DFT results

Calculations on Cs2PbSe2O8 in R-3m, rhombohedral with r2SCAN meta-GGA (remark: doubtful: two programs disagree under PBEsol) yield a CBM effective mass of 0.62 m₀.